Calculated properties

crystal & space group & functional & result \\
\hline
VNiRuGa & #216 & r2SCAN & d$_{NN}$(Ni–Ga) 2.55 Å; d$_{NN}$(V–Ni) 2.55 Å; d$_{NN}$(V–Ru) 2.55 Å \\
YAuIn$_{2}$ & #139 & r2SCAN & d$_{NN}$(Au–In) 2.93 Å; d$_{NN}$(Y–Au) 3.04 Å; d$_{NN}$(Y–In) 3.24 Å \\
C$_{10}$H$_{16}$N$_{4}$O$_{5}$ & #15 & r2SCAN+rVV10 & d$_{NN}$(H–O) 0.98 Å; d$_{NN}$(H–N) 1.04 Å; d$_{NN}$(C–H) 1.08 Å; d$_{NN}$(C–O) 1.25 Å; C–C nearest-neighbor distance 1.37 Å \\
Ba$_{2}$MgPd$_{3}$Sb$_{4}$ & #115 & r2SCAN+rVV10 & d$_{NN}$(Pd–Sb) 2.71 Å; d$_{NN}$(Mg–Sb) 2.83 Å; d$_{NN}$(Ba–Sb) 3.59 Å \\
Mg$_{5}$Au$_{6}$Zn & #71 & r2SCAN & d$_{NN}$(Au–Zn) 2.74 Å; d$_{NN}$(Mg–Au) 2.78 Å \\
MnZr$_{2}$TiS$_{6}$ & #146 & r2SCAN & d$_{NN}$(Mn–S) 2.50 Å; d$_{NN}$(Ti–S) 2.51 Å; d$_{NN}$(Zr–S) 2.56 Å \\
FePd2Ag & R3m & r2SCAN & d$_{NN}$(Fe–Pd) 2.61 Å; Ag–Ag nearest-neighbor distance 2.79 Å \\
La$_{5}$Sb$_{3}$Br & #193 & r2SCAN+rVV10 & d$_{NN}$(La–Br) 3.15 Å; d$_{NN}$(La–Sb) 3.29 Å; La–La nearest-neighbor distance 3.38 Å \\
MnGe$_{4}$Se$_{5}$ & #79 & r2SCAN & d$_{NN}$(Ge–Se) 2.57 Å; d$_{NN}$(Mn–Se) 2.71 Å \\
CeTiF$_{6}$ & #71 & r2SCAN+U & d$_{NN}$(Ti–F) 1.97 Å; d$_{NN}$(Ce–F) 2.29 Å \\
BaCu$_{4}$S$_{4}$ & #87 & r2SCAN & d$_{NN}$(Cu–S) 2.27 Å; d$_{NN}$(Ba–S) 3.27 Å \\
Ra$_{3}$HfSn$_{2}$O$_{9}$ & #164 & r2SCAN & d$_{NN}$(Sn–O) 2.09 Å; d$_{NN}$(Hf–O) 2.10 Å; d$_{NN}$(Ra–O) 2.95 Å \\
Tb$_{2}$RuB$_{6}$ & #55 & r2SCAN & B–B nearest-neighbor distance 1.72 Å; d$_{NN}$(Ru–B) 2.35 Å; d$_{NN}$(Tb–B) 2.61 Å \\
C8H6CaO5 & P21/c & r2SCAN+rVV10 & d$_{NN}$(H–O) 0.97 Å; d$_{NN}$(H–C) 1.08 Å; d$_{NN}$(C–O) 1.26 Å; C–C nearest-neighbor distance 1.39 Å; d$_{NN}$(Ca–O) 2.29 Å \\
C4H6N4 & C2/c & r2SCAN+rVV10 & d$_{NN}$(H–N) 1.02 Å; d$_{NN}$(C–H) 1.08 Å; d$_{NN}$(C–N) 1.33 Å \\
MgHf$_{4}$Te$_{8}$ & #166 & r2SCAN+rVV10 & d$_{NN}$(Hf–Te) 2.87 Å; d$_{NN}$(Mg–Te) 2.90 Å \\
aluminum antimonate & #65 & r2SCAN & d$_{NN}$(Al–O) 1.92 Å; d$_{NN}$(Sb–O) 1.95 Å \\
SrPdSnGe$_{2}$ & #107 & r2SCAN & d$_{NN}$(Pd–Ge) 2.53 Å; d$_{NN}$(Pd–Sn) 2.65 Å; d$_{NN}$(Sr–Sn) 3.46 Å \\
V$_{2}$RuPd$_{6}$ & #12 & r2SCAN & d$_{NN}$(V–Ru) 2.62 Å; d$_{NN}$(V–Pd) 2.63 Å; Pd–Pd nearest-neighbor distance 2.65 Å \\
Ag2ZrSeS2 & C2/m & r2SCAN & d$_{NN}$(Zr–S) 2.43 Å; d$_{NN}$(Ag–S) 2.48 Å; d$_{NN}$(Ag–Se) 2.57 Å \\
Sc$_{3}$PdN & #221 & r2SCAN & d$_{NN}$(Sc–N) 2.19 Å; d$_{NN}$(Sc–Pd) 3.09 Å \\
CaAg$_{2}$SnBr$_{6}$ & #148 & r2SCAN+rVV10 & d$_{NN}$(Ag–Br) 2.83 Å; d$_{NN}$(Ca–Br) 2.89 Å; d$_{NN}$(Sn–Br) 2.97 Å \\
Ca$_{2}$Mg$_{12}$Pd$_{7}$ & #174 & r2SCAN & d$_{NN}$(Mg–Pd) 2.61 Å; d$_{NN}$(Ca–Pd) 3.23 Å \\
Sr$_{2}$CuCoN$_{2}$ & #47 & r2SCAN & d$_{NN}$(Co–N) 1.80 Å; d$_{NN}$(Cu–N) 1.88 Å; d$_{NN}$(Sr–N) 2.61 Å \\
potassium dichloroiodate(I) & #14 & r2SCAN+rVV10 & d$_{NN}$(I–Cl) 2.56 Å; d$_{NN}$(K–Cl) 3.10 Å \\
ScTi$_{3}$Ir$_{4}$ & #123 & r2SCAN & d$_{NN}$(Ti–Ir) 2.66 Å; d$_{NN}$(Sc–Ir) 2.79 Å \\
YRh$_{2}$P & #63 & r2SCAN & d$_{NN}$(Rh–P) 2.24 Å; d$_{NN}$(Y–Rh) 2.93 Å \\
Na$_{2}$TiTe$_{3}$O$_{12}$ & #12 & r2SCAN & d$_{NN}$(Te–O) 1.87 Å; d$_{NN}$(Ti–O) 1.93 Å; d$_{NN}$(Na–O) 2.48 Å \\
FeIr & #166 & r2SCAN & d$_{NN}$(Fe–Ir) 2.63 Å \\
HoMg$_{2}$Cu$_{9}$ & #194 & r2SCAN & Cu–Cu nearest-neighbor distance 2.45 Å; d$_{NN}$(Ho–Cu) 2.86 Å; d$_{NN}$(Mg–Cu) 2.87 Å \\
MoPt$_{2}$Zn & #123 & r2SCAN & d$_{NN}$(Pt–Zn) 2.71 Å; d$_{NN}$(Mo–Pt) 2.77 Å \\
La$_{2}$ZrN$_{2}$Se$_{2}$ & #139 & r2SCAN & d$_{NN}$(Zr–N) 2.15 Å; d$_{NN}$(Zr–Se) 2.75 Å; d$_{NN}$(La–N) 2.77 Å \\